DFT results

W<sub>2</sub>MoSe<sub>2</sub>S<sub>4</sub> [No. 156] / r2SCAN+rVV10 / EFG V<sub>zz</sub> (Mo): -8.24 ×10²¹ V/m² / (V<sub>xx</sub> − V<sub>yy</sub>)/V<sub>zz</sub> at the Mo site: 0.00 / abs(C<sub>Q</sub>) for Mo: 4.39 MHz / position of the highest-frequency peak in the molybdenum NQR spectrum: 1.32 MHz
Ca2OsIO6 [C2/m] / DFT-r2SCAN / E above hull: 36 meV atom⁻¹ / cohesive energy: 4.94 eV atom⁻¹ / mass per unit volume: 5.53 g/cc / formation energy with SOC: -1.884 eV atom⁻¹